First-principles data

cubic K2NaAsCl6 (Fm-3m, cubic), under 4 GPa by PBEsol -> orientationally averaged effective hole mass (harmonic average) 1.946 m₀